Computed values

According to mBEEF, NNbTi (space group P4/nmm) has a formation energy of -1.16 eV/atom.
At the optB86b-vdW level, IrV7 (space group I4/mmm) (remark: doubtful: it includes the strain energy of another functional's geometry) shows a formation energy of -0.28 eV/atom.
According to optPBE-vdW, Au4Ti (space group I4/m) ((001) in-plane biaxial strain of -1%) has a volume of 17.5 Å³/atom.
According to WC, Pb4SeTe4Zn (space group I4/mmm) has a volume of 31.2 Å³/atom.
According to r2SCAN-L, LuB12 (space group Fm-3m) has a formation energy of -0.25 eV/atom.
According to BEEF-vdW, AgIn4Ni2 (space group R-3m) has a volume of 21.4 Å³/atom.
At the rSCAN level, Br6PbSbTl (space group P312) shows a volume of 38.7 Å³/atom.
According to PBEsol, BiNSc3 (space group Pm-3m) has a formation energy of -1.12 eV/atom.
According to MACE-MPA-0 (machine-learned potential), ordered CaHf0.5Ti1.5Ir2 (space group C222) has a bulk modulus of 111 GPa.
At the PBEsol level, GaSi3Sr4 (space group Pmm2) shows a volume of 27.7 Å³/atom.
According to PBEsol, GeNb (space group Immm) (uniaxial ε_[100] = +1.5%, ε⊥ = 0) has a density of states within about 0.2 eV of the Fermi level of 0.304 states/eV per atom, a mean Fermi velocity of 3.217 10⁵ m/s, an energy relative to the unstrained cell of 1.843 meV/atom and a uniaxial stress, positive in tension of 2.634 GPa.
At the MN12-SX level, AlMn (space group Pm-3m) shows a density of states within about 0.2 eV of the Fermi level of 0.315 states/eV per atom, a spin polarisation near the Fermi level of -32.99 % and a largest spin moment on one atom of 3.463 μB. In experiments on AlMn (τ, P4/mmm), the ordered moment is 1.94 μB (for Mn).